First-principles data

4H-SiC, pair made of a sulfur-on-carbon substitution and a vanadium-on-silicon substitution, 4H polytype, charge +1, spin 1, on the quasi-cubic site of C and the quasi-cubic site of Si, about C3v symmetry, nucleus: V with 4 C at 1.98 to 2.48 Å and 1 S at 2.31 Å, part of the defect and with the most spin; DD-PBE0 on HSE06 geometries; Voronoi spin population of the atom 1.722 electrons
gas-phase abstraction Rh(C2H4)2(acac) + NH2 → Rh(CH3C(O)CHC(CH2)O)(C2H4)2 + NH3, acac: acetylacetonate; transition-state theory with Eckart tunneling on ωB97M-V//ωB97X-D3(BJ) (remark: not checked against measurements); log10 P_rxn (per collision, T = 100 °C, high-pressure limit) -7.2; log10 P_rxn (per collision, T = 200 °C, high-pressure limit) -6.6; log10 P_rxn (per collision, T = 300 °C, high-pressure limit) -6.2; log10 P_rxn (per collision, T = 400 °C, high-pressure limit) -5.9
β-Ga2O3 (C2/m) with Ta on 4.17% of the Ga sites (1.6×10²¹ cm⁻³), periodic array of neutral dopants, site beside 6 O, at the undoped r2SCAN lattice, site symmetry m, no spin-orbit coupling; HSE06 on r2SCAN geometries (remark: this method missed its lab check); optical bandgap increase with EF raised rigidly in the undoped host bands to give the same electron count 1.395 eV; optical effective mass of the undoped host in the rigid-band approximation at the same electron concentration 0.466 m_e; bare plasma frequency ωp of the pristine host under rigid-band n-type doping to the same carrier density 2.17 eV
parallel-stacked bilayer GaSe halfway between the AbbA BccB and AbbA CaaC stackings, out-of-plane pressure of 4 GPa, stacking labeled bottom to top, anions in uppercase; rev-vdW-DF2 (remark: not checked against measurements; sensitive to the choice of valence shells); energy or enthalpy relative to AbbA BccB stacking 49.79 meV per unit cell; van der Waals gap (distance between facing atomic planes) 2.862 Å